Computed values

Crystal  Symmetry  System  Method  Result
Y5Ru4Ni  P4/mmm  -  DFT-r2SCAN  density of states within about 0.2 eV of the Fermi level 0.490 states/eV per atom
PtLaGe3 (110)  P2/m, No. 10  film 12.0 angstroms in thickness  DFT-PBEsol  density of states within about 0.2 eV of the Fermi level 0.365 states/eV per atom
Co2Fe (001)  C2/m, No. 12  film 11.9 angstroms in thickness  HISS  density of states within about 0.2 eV of the Fermi level 0.202 states/eV per atom; spin polarisation near the Fermi level 0.52 %; largest spin moment on one atom 3.263 μB
Ag3Pt2  -  (110)-oriented slab, ~9 Å thick ({210} of the parent cubic lattice), outermost Ag replaced by Li  DFT-HSE06  density of states within about 0.2 eV of the Fermi level 0.436 states/eV per atom